HSE06 hybrid DFT gives a Cu(Pt) center (next to 4 Co and 8 Fe) in Fe4CoPt3 (#12) (1/12 substitution) (remark: doubtful: the cells may differ in a second way, such as a distortion that only some of them made, so their differences needn't come from the stated change) a substitutional energy of 0.58 eV.
HSE06 hybrid DFT predicts that a (100)-oriented Hf2WSi2 surface (#127) (film 13.2 angstroms in thickness) has a theoretical bandgap of 0.00 eV.